Calculated properties

compound  symmetry  theory  remark  heat of formation [eV/atom]
HfAu$_5$  No. 12  BEEF-vdW  doubtful: it includes the strain energy of another functional's geometry  -0.2
Ru$_2$Rh$_3$Pt$_4$  No. 12  mBEEF  doubtful: it includes the strain energy of another functional's geometry  0.0
NbV$_4$Fe$_5$  No. 123  OFR2  doubtful: it includes the strain energy of another functional's geometry  -0.1
CdSnHg2Se4  Pmn21  MACE-MPA-0 (machine-learned potential)  -  -0.3